DFT results

Q: What does PET-MAD-S 1.6 (machine-learned potential) give for Hg$_{2}$Zn$_{3}$S$_{5}$ (space group R3m)?
A: The average volume per atom is 22.0 Å3/atom.

Q: What does hybrid DFT (HSE06) give for CaYPt$_{2}$ (space group P4/mmm)?
A: The average volume per atom is 21.4 Å3/atom.

Task: estimate the GAM result for Ba$_{2}$Pd$_{2}$TeSe (space group C2/m).
Answer: average volume per atom 29.9 Å3/atom

Q: What does DFT (r2SCAN) give for Cs3RbAs4H4 (space group P1) (at 3 GPa)?
A: The average volume per atom is 23.9 Å3/atom.